Calculated properties

compound & symmetry & case & functional & reflectivity at 589 nm [%] & n(589 nm) & extinction coefficient κ (λ = 589 nm) & n(193 nm) & extinction coefficient κ (λ = 193 nm) \\
\hline
GaIn2Te2S & P4mm & external pressure of 1 GPa & TM & 35.51 & 3.014 & 1.607 & 1.020 & 2.074 \\
PdTe5 & C2/m & (001)-plane biaxial strain: +1% & r²SCAN & 61.99 & 3.361 & 4.043 & 1.483 & 1.490 \\